Relaxed structures from a DFT study of interstitial H in amorphous In-Sn-Zn oxide (In:Sn:Zn = 4:1:1)

They can include metastable forms and reference structures, such as a clean host or a free molecule. Learned potentials proposed many of the starting structures, and made any amorphous part.

A periodic cell (HIn40O90Sn10Zn10, charge +1), relaxed in r2SCAN:
151
Lattice="12.444 0 0 0 12.444 0 0 0 12.444" pbc="T T T"
In 3.756 11.463 0.212
O 5.998 7.278 0.322
O 10.278 8.845 0.297
In 0.384 1.859 0.467
In 7.077 3.093 0.78
O 0.595 6.784 0.819
O 3.679 9.487 0.846
In 11.537 10.668 0.762
In 4.813 5.606 1.048
O 11.318 0.325 1.105
Zn 10.46 3.904 1.075
In 1.57 4.951 1.11
O 9.885 5.737 1.091
In 7.924 6.417 1.066
In 2.069 8.196 1.138
O 7.212 10.586 1.085
In 5.668 9.071 1.347
O 8.998 2.664 1.414
Zn 8.898 9.621 1.645
O 0.827 9.922 1.596
O 12.296 3.601 1.657
In 3.92 1.732 1.77
O 3.518 3.906 1.838
O 1.802 1.215 1.944
O 4.793 11.931 1.949
In 6.842 0.062 1.995
O 6.722 4.908 2.033
O 5.998 1.997 2.148
O 3.533 6.888 2.06
O 7.729 8.154 2.223
O 10.401 10.369 2.651
O 8.72 0.281 2.936
Zn 10.739 0.107 3.081
O 1.332 5.175 3.241
Zn 8.788 2.271 3.259
O 1.665 8.148 3.471
O 5.45 9.258 3.456
Sn 1.013 10.024 3.624
In 12.262 3.697 3.733
O 2.607 11.197 3.664
O 10.681 2.351 3.822
O 0.069 11.887 3.755
Sn 1.809 0.63 3.868
O 3.791 1.212 3.877
In 3.047 4.155 3.942
O 5.649 6.61 4.025
In 4.627 11.177 4.013
In 3.71 7.537 4.059
O 8.225 6.256 4.187
Sn 7.053 8.065 4.182
O 6.433 12.334 4.218
Sn 6.684 4.876 4.321
Zn 10.286 9.256 4.267
Zn 0.578 6.644 4.408
O 7.568 3.022 4.546
O 1.503 2.631 4.554
O 4.984 3.792 4.592
O 11.219 7.599 4.622
O 8.328 9.562 4.601
In 5.629 1.811 4.801
In 8.356 11.658 4.806
O 10.217 0.079 5.184
O 11.799 5.071 5.198
O 3.159 5.821 5.219
In 9.897 5.937 5.344
O 3.634 9.043 5.502
O 0.672 9.854 5.633
O 1.365 0.249 5.893
In 10.142 2.101 5.853
In 11.851 11.53 6.09
O 4.676 11.566 6.143
O 6.563 8.272 6.204
O 10.468 9.894 6.2
O 9.595 4.104 6.442
O 6.823 5.106 6.441
O 1.135 7.099 6.408
H 4.596 4.433 6.46
O 3.407 1.918 6.649
Zn 5.091 9.559 6.614
Sn 1.439 2.236 6.675
O 11.934 2.383 6.75
In 11.596 8.158 6.716
O 9.485 7.46 6.827
O 6.149 1.799 6.865
In 2.14 8.884 6.941
O 8.022 11.408 6.917
Sn 2.553 5.769 7.146
Zn 11.755 4.39 7.207
In 8.338 9.249 7.224
In 3.009 12.256 7.242
In 7.757 3.397 7.314
O 1.396 4.153 7.254
O 4.33 4.606 7.389
O 8.889 1.576 7.472
In 5.887 6.626 7.586
In 6.17 12.238 7.679
O 3.751 7.298 7.849
O 11.263 12.196 8
O 11.413 6.161 8.061
In 4.586 2.607 8.249
O 5.85 10.212 8.246
O 2.641 10.414 8.296
O 1.517 1.045 8.442
O 0.358 8.818 8.393
Sn 9.285 12.25 8.461
O 7.551 7.661 8.676
In 9.41 6.609 8.762
O 4.364 0.376 8.885
O 9.411 10.246 8.93
O 8.714 4.669 9.117
O 6.491 3.056 9.185
O 11.903 3.296 9.224
O 1.914 5.814 9.22
In 11.975 1.18 9.339
In 0.129 7.035 9.62
O 7.452 12.35 9.566
O 5.619 5.951 9.651
In 4.391 10.424 9.693
O 3.172 3.004 9.813
O 9.877 1.086 10.036
In 1.15 10.012 10.015
In 1.181 4.043 10.098
Zn 7.633 1.71 10.247
In 2.678 0.937 10.339
In 3.412 6.929 10.284
O 10.519 7.729 10.257
In 10.268 3.878 10.416
Sn 6.96 4.644 10.421
O 4.687 8.505 10.421
In 6.621 7.768 10.635
O 1.623 8.117 10.83
Sn 9.945 9.608 10.775
O 2.679 11.231 10.832
O 11.791 5.43 10.945
O 0.693 0.929 11.058
O 7.89 9.36 11.097
O 11.845 10.381 11.07
O 8.22 3.271 11.304
O 7.949 6.169 11.344
O 5.433 11.104 11.39
Sn 7.382 11.288 11.509
Zn 3.713 3.619 11.596
O 3.298 5.618 11.945
O 9.424 11.343 11.851
O 10.964 2.708 11.978
O 1.673 3.456 12.041
O 5.639 4.051 11.975
O 3.734 1.154 12.187
O 7.508 0.769 12.318
In 9.706 1.039 12.316
In 11.152 6.912 12.403

A periodic cell (HIn40O90Sn10Zn10, charge +1), relaxed in HSE06:
151
Lattice="12.444 0 0 0 12.444 0 0 0 12.444" pbc="T T T"
In 3.779 11.426 0.203
O 10.311 8.839 0.278
O 6.005 7.318 0.355
In 0.377 1.866 0.473
In 11.558 10.653 0.749
In 7.072 3.133 0.789
O 0.63 6.791 0.789
O 3.68 9.463 0.849
In 4.817 5.641 1.045
O 11.315 0.306 1.083
Zn 10.441 3.902 1.083
In 1.552 4.944 1.127
O 9.887 5.75 1.068
In 7.926 6.431 1.077
O 7.226 10.579 1.073
In 2.082 8.187 1.241
O 8.974 2.667 1.412
In 5.674 9.098 1.381
Zn 8.912 9.613 1.63
O 0.828 9.915 1.622
In 3.897 1.749 1.746
O 12.283 3.597 1.668
O 3.502 3.922 1.833
O 4.829 11.867 1.944
In 6.845 0.066 1.975
O 1.785 1.249 1.964
O 6.711 4.938 2.03
O 5.972 1.977 2.063
O 3.544 6.876 2.109
O 7.758 8.147 2.252
O 10.421 10.355 2.638
O 8.706 0.27 2.938
Zn 10.724 0.046 3.064
O 1.315 5.17 3.246
Zn 8.789 2.263 3.26
O 1.675 8.172 3.495
O 5.469 9.271 3.481
Sn 1.033 10.052 3.635
In 12.261 3.684 3.745
O 2.62 11.216 3.68
O 3.8 1.214 3.846
O 0.085 11.898 3.752
Sn 1.819 0.644 3.874
O 10.657 2.388 3.853
In 3.038 4.163 3.932
In 4.644 11.203 4.002
O 5.66 6.625 4.064
In 3.718 7.519 4.099
O 8.211 6.255 4.228
Sn 7.062 8.073 4.198
O 6.434 12.37 4.22
Sn 6.67 4.885 4.345
Zn 10.274 9.255 4.273
Zn 0.566 6.641 4.426
O 7.529 3.033 4.511
O 1.511 2.634 4.557
O 4.971 3.797 4.569
O 11.211 7.596 4.643
O 8.322 9.581 4.596
In 5.617 1.826 4.806
In 8.34 11.67 4.816
O 10.209 0.08 5.174
O 11.771 5.069 5.182
O 3.148 5.806 5.223
In 9.884 5.932 5.365
O 3.626 9.01 5.53
O 0.664 9.872 5.62
O 1.366 0.257 5.891
In 10.148 2.1 5.871
In 11.836 11.533 6.086
O 4.67 11.566 6.131
O 6.583 8.285 6.218
O 10.47 9.896 6.201
O 9.558 4.097 6.438
O 1.145 7.091 6.425
H 4.592 4.419 6.474
O 6.788 5.091 6.459
Zn 5.095 9.566 6.603
O 3.397 1.901 6.658
Sn 1.44 2.229 6.682
O 11.944 2.409 6.73
In 11.583 8.162 6.712
O 9.488 7.465 6.84
O 6.139 1.794 6.864
In 2.114 8.889 6.929
O 8.018 11.408 6.924
Sn 2.564 5.756 7.15
O 1.404 4.149 7.227
Zn 11.783 4.404 7.182
In 8.352 9.258 7.239
In 3.01 12.253 7.243
In 7.745 3.389 7.321
O 4.302 4.567 7.394
O 8.88 1.575 7.467
In 5.911 6.638 7.602
In 6.165 12.239 7.678
O 3.769 7.255 7.858
O 11.248 12.228 7.977
O 11.405 6.158 8.051
O 5.826 10.236 8.242
In 4.578 2.594 8.253
O 2.638 10.406 8.277
O 1.514 1.041 8.444
O 0.337 8.826 8.362
Sn 9.281 12.263 8.466
O 7.565 7.669 8.686
In 9.415 6.615 8.769
O 4.359 0.388 8.879
O 9.421 10.265 8.933
O 6.493 3.065 9.18
O 11.911 3.274 9.241
O 8.739 4.683 9.15
O 1.912 5.781 9.216
In 11.983 1.165 9.349
O 5.659 5.944 9.639
In 0.13 7.024 9.583
O 7.458 12.35 9.561
In 4.389 10.406 9.692
O 3.172 2.985 9.828
O 9.901 1.067 10.036
In 1.153 9.999 9.991
In 1.169 4.033 10.107
O 10.528 7.737 10.239
Zn 7.587 1.702 10.272
In 3.397 6.943 10.255
In 2.682 0.925 10.351
In 10.278 3.867 10.415
Sn 6.975 4.644 10.422
O 4.701 8.486 10.39
In 6.626 7.763 10.649
O 1.615 8.101 10.729
Sn 9.961 9.608 10.765
O 2.685 11.207 10.813
O 11.779 5.437 10.929
O 0.705 0.96 11.063
O 7.909 9.351 11.081
O 11.863 10.373 11.06
O 8.204 3.265 11.306
O 7.917 6.168 11.373
O 5.45 11.083 11.375
Zn 3.715 3.723 11.55
Sn 7.397 11.266 11.5
O 9.434 11.324 11.835
O 3.329 5.669 11.936
O 10.948 2.705 11.985
O 1.671 3.491 12.046
O 5.645 4.073 11.97
O 3.695 1.071 12.215
O 7.534 0.734 12.296
In 9.709 1.023 12.299
In 11.173 6.907 12.395

A periodic cell (In40O90Sn10Zn10), relaxed in r2SCAN:
150
Lattice="12.444 0 0 0 12.444 0 0 0 12.444" pbc="T T T"
O 10.306 8.841 0.274
In 3.724 11.414 0.25
O 6.013 7.371 0.398
In 0.389 1.882 0.452
In 11.541 10.676 0.734
In 7.073 3.088 0.787
O 0.576 6.769 0.803
O 3.634 9.415 0.789
O 11.324 0.332 1.082
Zn 10.462 3.899 1.081
In 1.586 4.968 1.134
In 4.836 5.669 1.062
O 9.896 5.731 1.095
In 7.932 6.428 1.105
O 7.341 10.557 1.064
In 2.035 8.176 1.16
O 9 2.646 1.398
In 5.655 9.222 1.373
O 0.818 9.93 1.587
In 3.875 1.861 1.728
O 12.311 3.608 1.65
Zn 8.956 9.572 1.657
O 3.502 3.965 1.842
O 1.801 1.246 1.932
O 4.961 11.528 1.949
In 6.855 0.006 2.004
O 6.735 4.893 2.013
O 5.958 1.907 2.051
O 3.466 6.83 2.089
O 7.813 8.132 2.291
O 10.439 10.366 2.651
O 8.725 0.257 2.934
Zn 10.74 0.097 3.065
Zn 8.792 2.243 3.242
O 1.315 5.187 3.265
O 1.647 8.152 3.472
O 5.439 9.174 3.49
Sn 1.001 10.028 3.617
O 2.613 11.178 3.594
In 12.285 3.692 3.738
O 0.083 11.916 3.747
Sn 1.848 0.621 3.842
O 3.851 1.092 3.782
O 10.683 2.379 3.796
In 3.067 4.246 3.97
O 5.653 6.555 3.989
In 3.736 7.574 4.044
In 4.628 11.123 4.059
O 8.225 6.211 4.231
Sn 7.058 8.013 4.211
O 6.446 12.312 4.241
Zn 10.252 9.264 4.273
O 4.999 3.713 4.415
Sn 6.677 4.833 4.362
O 1.566 2.631 4.528
O 7.577 2.975 4.537
Zn 0.579 6.648 4.466
O 8.287 9.545 4.644
O 11.198 7.604 4.651
In 5.616 1.773 4.815
In 8.378 11.635 4.834
O 10.215 0.125 5.164
O 11.785 5.064 5.195
O 3.161 5.897 5.222
In 9.9 5.968 5.404
O 3.614 9.094 5.48
O 0.705 9.882 5.626
In 10.135 2.135 5.829
O 1.417 0.253 5.87
O 10.512 9.992 6.109
In 11.881 11.587 6.051
O 6.481 8.172 6.223
O 4.682 11.562 6.171
O 1.106 7.09 6.438
O 9.609 4.114 6.475
O 6.846 5.048 6.45
O 3.442 1.916 6.644
Sn 1.467 2.238 6.648
O 11.959 2.363 6.686
In 11.55 8.255 6.714
Zn 5.048 9.502 6.657
O 6.142 1.822 6.881
O 9.445 7.57 6.855
In 2.125 8.872 6.939
O 8.019 11.418 6.935
O 1.408 4.15 7.215
Zn 11.777 4.386 7.187
Sn 2.584 5.772 7.164
In 7.775 3.382 7.347
In 3.017 12.253 7.271
In 8.099 9.238 7.37
O 8.906 1.577 7.466
O 4.306 4.828 7.586
In 5.763 6.476 7.607
In 6.166 12.261 7.683
O 3.657 7.423 7.889
O 11.359 6.151 8.029
O 11.282 12.192 7.986
In 4.579 2.858 8.127
O 5.934 10.174 8.225
O 2.642 10.4 8.296
O 1.545 1.053 8.424
O 0.313 8.841 8.385
Sn 9.302 12.253 8.453
In 9.381 6.62 8.745
O 7.484 7.589 8.708
O 4.375 0.232 8.927
O 9.413 10.238 8.906
O 8.701 4.675 9.136
O 6.466 3.077 9.2
O 11.903 3.28 9.186
O 1.869 5.803 9.233
In 12.008 1.163 9.324
In 0.103 7.027 9.567
O 7.461 12.351 9.562
In 4.426 10.465 9.687
O 3.195 2.983 9.799
O 5.599 5.972 9.751
O 9.921 1.085 10.022
In 1.166 10.014 9.996
In 1.154 4.032 10.104
In 3.374 6.988 10.243
O 10.509 7.717 10.245
In 2.745 0.938 10.345
Zn 7.53 1.698 10.281
In 10.26 3.847 10.383
Sn 6.961 4.657 10.447
O 4.677 8.542 10.412
In 6.587 7.767 10.685
Sn 9.965 9.606 10.75
O 1.574 8.112 10.799
O 2.676 11.229 10.839
O 11.768 5.409 10.911
O 0.743 0.99 11.039
O 7.91 9.352 11.041
O 11.857 10.399 11.043
O 8.204 3.25 11.302
O 7.933 6.17 11.396
O 5.456 11.051 11.442
Zn 3.73 3.809 11.472
Sn 7.409 11.266 11.507
O 9.456 11.345 11.806
O 3.325 5.708 11.941
O 10.969 2.72 11.97
O 1.716 3.494 12.039
O 5.63 4.062 11.991
O 3.741 1.042 12.249
O 7.521 0.75 12.288
In 9.71 1.04 12.282
In 11.143 6.888 12.37

A periodic cell (In40O90Sn10Zn10), relaxed in HSE06:
150
Lattice="12.444 0 0 0 12.444 0 0 0 12.444" pbc="T T T"
O 10.329 8.818 0.248
In 3.756 11.382 0.225
In 0.382 1.875 0.449
O 6.009 7.386 0.414
In 11.573 10.644 0.715
In 7.07 3.118 0.808
O 0.623 6.776 0.775
O 3.627 9.404 0.802
O 7.318 10.529 1.041
O 11.325 0.304 1.051
Zn 10.451 3.88 1.095
In 1.568 4.949 1.131
In 4.838 5.678 1.054
O 9.91 5.729 1.057
In 7.945 6.418 1.106
In 2.054 8.164 1.285
O 8.981 2.631 1.387
In 5.641 9.205 1.409
Zn 8.943 9.555 1.625
O 0.817 9.912 1.64
In 3.867 1.862 1.708
O 12.311 3.595 1.654
O 3.493 3.964 1.832
O 1.794 1.266 1.941
O 4.975 11.509 1.943
O 5.949 1.882 1.99
O 6.732 4.917 2.01
In 6.861 12.438 1.984
O 3.519 6.842 2.137
O 7.834 8.094 2.298
O 10.449 10.36 2.585
O 8.71 0.24 2.923
Zn 10.715 12.439 3.018
Zn 8.799 2.224 3.238
O 1.318 5.193 3.255
O 1.665 8.168 3.517
O 5.449 9.18 3.515
O 2.634 11.206 3.63
In 12.294 3.716 3.744
Sn 1.038 10.051 3.655
O 0.099 11.925 3.748
Sn 1.863 0.646 3.84
O 3.859 1.123 3.768
O 10.635 2.522 3.827
In 3.07 4.245 3.953
In 4.657 11.152 4.049
O 5.684 6.57 4.055
In 3.765 7.551 4.093
Sn 7.084 8.028 4.226
Zn 10.24 9.268 4.214
O 6.455 12.34 4.247
O 8.236 6.227 4.309
O 5.005 3.735 4.405
Sn 6.688 4.849 4.413
O 1.571 2.642 4.531
O 7.558 2.992 4.514
Zn 0.587 6.648 4.525
O 8.288 9.592 4.511
O 11.197 7.636 4.699
In 5.634 1.8 4.803
In 8.389 11.642 4.856
O 10.203 0.2 5.114
O 11.784 5.09 5.194
O 3.139 5.874 5.223
In 9.921 6.007 5.469
O 3.6 9.06 5.503
O 0.705 9.909 5.642
In 10.13 2.186 5.832
O 1.424 0.271 5.858
O 10.509 10.104 5.991
In 11.876 11.666 6.004
O 6.521 8.21 6.233
O 4.678 11.546 6.169
O 9.581 4.144 6.493
O 6.827 5.035 6.49
O 1.12 7.075 6.49
Zn 5.054 9.504 6.634
O 3.431 1.9 6.672
Sn 1.469 2.234 6.656
O 11.969 2.384 6.659
In 11.498 8.412 6.695
O 6.129 1.82 6.878
O 9.462 7.663 6.917
In 2.111 8.857 6.94
O 8.013 11.42 6.945
O 1.424 4.138 7.213
Zn 11.805 4.39 7.174
Sn 2.593 5.759 7.171
In 3.013 12.242 7.268
In 7.777 3.383 7.38
O 8.907 1.591 7.459
In 8.007 9.252 7.507
O 4.301 4.813 7.589
In 5.75 6.458 7.644
In 6.159 12.265 7.676
O 3.676 7.391 7.891
O 11.266 12.221 7.949
O 11.319 6.098 8.038
In 4.576 2.858 8.125
O 5.944 10.172 8.22
O 2.64 10.38 8.281
O 1.537 1.03 8.419
O 0.262 8.865 8.352
Sn 9.299 12.269 8.448
O 7.461 7.548 8.734
In 9.379 6.619 8.751
O 4.368 0.191 8.917
O 9.418 10.254 8.908
O 6.461 3.077 9.201
O 11.915 3.244 9.21
O 8.714 4.678 9.177
O 1.869 5.776 9.23
In 12.014 1.136 9.335
In 0.089 7.013 9.493
O 7.464 12.35 9.549
In 4.422 10.446 9.671
O 3.204 2.953 9.805
O 5.606 5.942 9.766
O 9.949 1.038 10.023
In 1.163 10.002 9.973
In 1.149 4.025 10.104
In 3.345 6.993 10.245
O 10.511 7.718 10.224
In 2.744 0.917 10.347
Zn 7.469 1.678 10.316
In 10.281 3.849 10.388
O 4.675 8.522 10.386
Sn 6.966 4.643 10.461
In 6.568 7.743 10.716
O 1.545 8.091 10.683
Sn 9.973 9.595 10.742
O 2.676 11.203 10.823
O 11.769 5.412 10.896
O 0.753 0.992 11.042
O 7.91 9.333 11
O 11.866 10.383 11.034
O 8.181 3.231 11.309
Zn 3.732 3.838 11.448
O 7.901 6.158 11.422
O 5.464 11.046 11.405
Sn 7.414 11.233 11.492
O 9.451 11.308 11.797
O 3.34 5.724 11.941
O 10.952 2.704 11.97
O 1.707 3.505 12.03
O 5.63 4.061 11.998
O 7.538 0.702 12.268
O 3.712 0.996 12.26
In 9.71 1.014 12.26
In 11.177 6.879 12.356

A periodic cell (HIn40O90Sn10Zn10, charge +1), relaxed in r2SCAN:
151
Lattice="12.444 0 0 0 12.444 0 0 0 12.444" pbc="T T T"
O 10.315 8.858 0.277
In 3.744 11.437 0.254
O 6.032 7.4 0.374
In 0.374 1.887 0.456
O 3.741 9.335 0.528
In 11.576 10.671 0.737
In 7.067 3.086 0.777
O 0.588 6.787 0.794
O 11.324 0.322 1.075
Zn 10.444 3.914 1.083
In 4.838 5.689 1.051
O 9.894 5.753 1.121
In 7.932 6.436 1.121
In 2.071 8.185 1.112
O 7.383 10.585 1.062
In 1.569 4.979 1.154
O 8.992 2.653 1.407
In 5.723 9.235 1.426
O 0.896 9.951 1.545
In 3.849 1.907 1.723
O 12.296 3.621 1.655
Zn 8.985 9.58 1.665
O 1.794 1.248 1.922
O 3.496 4.006 1.852
O 4.979 11.423 1.94
In 6.85 0.013 2
O 5.933 1.893 2.015
O 6.721 4.897 1.999
O 3.496 6.889 2.072
O 7.785 8.165 2.292
O 10.482 10.334 2.674
O 8.727 0.247 2.941
Zn 10.747 0.096 3.071
Zn 8.796 2.24 3.249
O 1.316 5.192 3.282
O 1.653 8.154 3.452
O 5.43 9.167 3.523
Sn 0.993 10.02 3.597
O 2.619 11.153 3.582
In 12.279 3.678 3.736
O 0.091 11.899 3.72
Sn 1.845 0.6 3.826
O 3.852 1.063 3.757
O 10.696 2.329 3.804
In 3.057 4.249 3.993
O 5.65 6.551 3.983
In 3.734 7.582 4.054
In 4.624 11.122 4.076
O 8.219 6.197 4.189
Sn 7.056 7.998 4.225
O 6.433 12.314 4.225
Sn 6.663 4.82 4.337
Zn 10.264 9.243 4.303
O 4.986 3.699 4.401
Zn 0.571 6.652 4.443
O 1.558 2.612 4.507
O 7.558 2.966 4.524
O 11.201 7.575 4.639
O 8.294 9.528 4.69
In 5.587 1.765 4.832
In 8.358 11.642 4.827
O 10.227 0.065 5.176
O 11.778 5.039 5.195
O 3.21 5.902 5.24
In 9.885 5.911 5.361
O 3.619 9.08 5.521
O 0.676 9.861 5.608
In 10.155 2.092 5.838
O 1.412 0.237 5.856
In 11.862 11.523 6.083
O 6.495 8.174 6.236
O 10.479 9.899 6.196
O 4.691 11.567 6.179
O 6.847 5.043 6.427
O 1.13 7.086 6.416
O 9.611 4.075 6.464
O 3.45 1.93 6.611
Sn 1.466 2.232 6.619
O 11.956 2.321 6.745
In 11.569 8.15 6.722
Zn 5.065 9.499 6.682
O 9.441 7.467 6.817
O 6.137 1.821 6.888
O 8.005 11.397 6.93
In 2.111 8.885 6.951
O 1.409 4.156 7.117
Zn 11.782 4.382 7.195
Sn 2.588 5.766 7.162
In 8.259 9.227 7.249
In 7.77 3.369 7.324
In 3.015 12.271 7.253
O 8.887 1.546 7.441
O 4.317 4.853 7.639
In 5.803 6.486 7.584
In 6.173 12.257 7.684
O 11.383 6.169 8.032
O 3.651 7.433 7.969
O 11.277 12.168 7.999
In 4.564 2.854 8.131
O 5.862 10.18 8.282
O 2.624 10.428 8.302
O 1.556 1.068 8.406
O 0.328 8.825 8.382
Sn 9.295 12.251 8.464
In 9.389 6.612 8.747
O 7.513 7.63 8.696
O 4.364 0.293 8.917
O 9.409 10.24 8.91
O 8.685 4.68 9.125
O 6.453 3.106 9.193
O 11.884 3.326 9.171
O 1.831 5.757 9.21
In 12.002 1.208 9.255
In 0.111 7.027 9.594
O 7.455 12.365 9.557
In 4.392 10.591 9.671
O 3.176 3.007 9.803
O 5.599 6.067 9.769
O 9.912 1.133 9.999
In 1.171 10.007 9.991
In 1.113 4.026 10.162
In 3.383 6.896 10.162
In 2.718 0.972 10.348
Zn 7.534 1.716 10.268
O 10.513 7.719 10.251
In 10.234 3.838 10.382
Sn 6.949 4.671 10.443
O 4.59 8.604 10.614
In 6.657 7.776 10.683
Sn 9.979 9.615 10.746
O 1.635 8.101 10.777
O 11.763 5.41 10.929
O 2.663 11.255 10.853
O 0.716 1.072 11.002
O 7.917 9.365 11.063
O 11.878 10.383 11.051
O 8.193 3.264 11.299
O 7.949 6.162 11.399
O 5.463 11.075 11.425
Zn 3.725 3.814 11.479
Sn 7.42 11.286 11.498
H 4.284 8.844 11.557
O 9.466 11.367 11.758
O 3.34 5.728 11.921
O 10.96 2.736 11.979
O 5.625 4.079 11.979
O 1.729 3.503 12.076
O 7.529 0.763 12.283
In 9.718 1.045 12.271
O 3.736 1.057 12.252
In 11.14 6.895 12.383

A periodic cell (HIn40O90Sn10Zn10, charge +1), relaxed in HSE06:
151
Lattice="12.444 0 0 0 12.444 0 0 0 12.444" pbc="T T T"
In 3.774 11.416 0.231
O 10.336 8.848 0.261
O 6.038 7.421 0.385
In 0.365 1.883 0.458
O 3.733 9.332 0.552
In 11.591 10.651 0.731
In 7.061 3.118 0.788
O 0.625 6.79 0.771
In 4.838 5.706 1.033
O 7.367 10.572 1.048
O 11.319 0.3 1.056
Zn 10.428 3.905 1.09
O 9.897 5.76 1.093
In 7.935 6.439 1.125
In 1.541 4.959 1.156
In 2.087 8.18 1.205
O 8.967 2.656 1.407
In 5.714 9.231 1.445
Zn 8.979 9.573 1.643
O 0.887 9.937 1.581
In 3.835 1.907 1.713
O 12.283 3.609 1.664
O 3.481 4.005 1.835
O 1.778 1.281 1.944
O 5.92 1.877 1.95
O 4.989 11.422 1.935
In 6.853 0.013 1.982
O 6.707 4.926 1.99
O 3.536 6.897 2.103
O 7.802 8.148 2.31
O 10.479 10.329 2.653
O 8.71 0.238 2.945
Zn 10.732 0.032 3.056
Zn 8.801 2.232 3.252
O 1.307 5.185 3.272
O 1.673 8.174 3.469
O 5.445 9.18 3.538
Sn 1.028 10.044 3.616
O 2.637 11.184 3.602
In 12.278 3.672 3.745
O 0.107 11.905 3.725
Sn 1.85 0.622 3.836
O 3.851 1.096 3.75
O 10.675 2.369 3.835
In 3.051 4.248 3.973
O 5.663 6.565 4.034
In 3.748 7.564 4.086
In 4.644 11.147 4.064
O 8.211 6.199 4.231
Sn 7.066 8.007 4.238
O 6.432 12.341 4.224
Zn 10.258 9.244 4.298
O 4.979 3.715 4.39
Sn 6.656 4.832 4.368
O 1.56 2.623 4.519
O 7.527 2.98 4.495
Zn 0.568 6.647 4.458
O 11.197 7.577 4.659
O 8.29 9.544 4.675
In 5.592 1.787 4.825
In 8.347 11.647 4.836
O 10.218 0.072 5.163
O 11.762 5.044 5.18
O 3.183 5.883 5.233
In 9.883 5.917 5.383
O 3.611 9.046 5.538
O 0.688 9.883 5.604
O 1.415 0.256 5.856
In 10.165 2.092 5.855
In 11.853 11.53 6.071
O 6.512 8.181 6.249
O 10.495 9.912 6.178
O 4.681 11.562 6.168
O 6.829 5.028 6.447
O 1.137 7.083 6.432
O 9.583 4.074 6.456
O 3.437 1.928 6.642
Sn 1.465 2.232 6.634
O 11.965 2.366 6.724
In 11.558 8.17 6.718
Zn 5.067 9.501 6.669
O 9.448 7.488 6.836
O 6.124 1.816 6.883
In 2.099 8.882 6.949
O 7.999 11.392 6.934
O 1.426 4.153 7.126
Zn 11.806 4.397 7.175
Sn 2.595 5.763 7.161
In 7.769 3.363 7.33
In 8.243 9.227 7.283
In 3.013 12.271 7.251
O 8.881 1.546 7.436
O 4.316 4.854 7.638
In 5.809 6.48 7.6
In 6.163 12.255 7.678
O 11.375 6.165 8.025
O 3.655 7.412 7.974
O 11.26 12.209 7.967
In 4.564 2.866 8.128
O 5.849 10.192 8.274
O 2.619 10.423 8.288
O 1.542 1.061 8.41
O 0.312 8.831 8.361
Sn 9.29 12.257 8.462
O 7.522 7.63 8.706
In 9.396 6.618 8.752
O 4.353 0.272 8.912
O 9.416 10.254 8.911
O 6.463 3.119 9.18
O 11.894 3.299 9.2
O 8.713 4.693 9.158
O 1.83 5.743 9.207
In 12.003 1.188 9.282
O 7.457 12.365 9.547
In 0.109 7.02 9.563
In 4.388 10.585 9.659
O 3.187 2.986 9.809
O 5.63 6.06 9.761
O 9.93 1.091 10.001
In 1.173 9.994 9.977
In 1.121 4.02 10.147
In 3.368 6.906 10.152
O 10.519 7.728 10.234
In 2.716 0.958 10.348
Zn 7.504 1.707 10.284
In 10.253 3.847 10.394
Sn 6.963 4.667 10.446
O 4.595 8.595 10.613
In 6.663 7.765 10.693
O 1.624 8.088 10.7
Sn 9.988 9.612 10.738
O 2.669 11.235 10.838
O 11.754 5.423 10.921
O 0.725 1.067 11.015
O 7.926 9.357 11.044
O 11.888 10.371 11.047
O 8.182 3.255 11.299
O 7.925 6.156 11.42
O 5.473 11.074 11.398
Zn 3.725 3.838 11.464
H 4.297 8.828 11.547
Sn 7.428 11.266 11.487
O 9.466 11.341 11.755
O 3.369 5.745 11.902
O 10.942 2.722 11.982
O 5.633 4.083 11.97
O 1.71 3.522 12.063
O 7.551 0.728 12.269
O 3.696 1.022 12.267
In 9.718 1.024 12.255
In 11.164 6.894 12.382
